Calculated properties

r²SCAN run on monoclinic Y2WO6, (013) slab finished: E_surf = 0.95 J/m^2
r²SCAN run on Hf3N4 (P63/m), (11-20) surface (remark: may be polar) finished: E_surf = 2.21 J/m^2
r²SCAN run on IrSiAsP (P21/c), (11-1) surface finished: E_surf = 1.36 J/m^2
r2SCAN+rVV10 run on CaLa3Ga4 (Pmmn), (001) slab, another termination finished: E_surf = 0.69 J/m^2
r²SCAN run on C40 CrSi2 (P6222), (11-21) surface, no spin finished: E_surf = 2.16 J/m^2
r2SCAN+rVV10 run on La2Ru (I4/mmm), (001) slab finished: E_surf = 0.72 J/m^2
r²SCAN run on Sc2Fe3Co (R-3m), (10-11) slab finished: E_surf = 2.24 J/m^2
LDA run on SrCa2CuZn2Si3 (Cmcm), (011) slab finished: E_surf = 1.07 J/m^2
r²SCAN run on Pt3Al7 (Im-3m), (211) surface finished: E_surf = 1.43 J/m^2
r²SCAN run on NbCoSi (Pnma), (210) surface, no spin finished: E_surf = 2.68 J/m^2
r²SCAN run on MgAu2Ga (P63/mmc), (10-11) slab, another termination finished: E_surf = 0.98 J/m^2
r2SCAN+rVV10 run on Sr3AlN3 (C2/m), (11-1) surface finished: E_surf = 1.07 J/m^2
r²SCAN run on HfTiSiN4 (P4122), (211) slab finished: E_surf = 1.70 J/m^2
r2SCAN+rVV10 run on Al5AsP4 (Cmc21), (530) surface finished: E_surf = 1.03 J/m^2
r²SCAN run on Gd2Si2O7 (P41212), (001) slab finished: E_surf = 1.07 J/m^2
r²SCAN run on GaAl4Cr2V5O18 (P-1), (1-10) slab finished: E_surf = 1.54 J/m^2
r²SCAN run on SrPt2As2 (I4/mmm), (102) surface (remark: perhaps lowered by a distortion) finished: E_surf = 0.42 J/m^2
r2SCAN+rVV10 run on Ca3CuAsSe2 (P63/mmc), (10-10) slab (remark: may be polar) finished: E_surf = 1.08 J/m^2
r²SCAN run on Ni7RhAs7Se8S (P1), (011) slab finished: E_surf = 0.50 J/m^2
r²SCAN run on Y3AlThGe3O14 (R-3m), (10-11) surface (remark: may be polar) finished: E_surf = 1.30 J/m^2
r²SCAN run on La2InAlO6 (P21/c), (112) slab (remark: perhaps lowered by a distortion) finished: E_surf = 1.20 J/m^2
r²SCAN run on TiWFe4Al2 (I41/amd), (211) slab, without spin polarization finished: E_surf = 3.65 J/m^2
r²SCAN run on Ta2GeC (P63/mmc), (10-10) slab finished: E_surf = 1.99 J/m^2
r²SCAN run on Ag2GaAl2C (P-3m1), (01-15) slab finished: E_surf = 0.91 J/m^2
r²SCAN run on Li3Ta8Ru3Ir5Sn3Ge5 (R3m), (0001) slab (remark: may be polar) finished: E_surf = 1.85 J/m^2
r²SCAN run on Sc5In7Sn8 (P4/m), (131) slab finished: E_surf = 0.41 J/m^2
r²SCAN run on ZnTiGeO5 (Cc), (001) surface finished: E_surf = 1.19 J/m^2
PBEsol run on Pt2ZrAl (P63/mmc), (11-20) slab finished: E_surf = 2.09 J/m^2
r2SCAN+rVV10 run on Pm2Sn2O7 (Fd-3m), (110) slab finished: E_surf = 2.30 J/m^2
r²SCAN run on TiMnFe2Ni4Sb4 (P-42m), (101) slab finished: E_surf = 1.38 J/m^2
r²SCAN run on Ni2B (Cmce), (311) slab, without spin polarization finished: E_surf = 2.24 J/m^2
r2SCAN+rVV10 run on α-Se4N4, (001) slab finished: E_surf = 0.23 J/m^2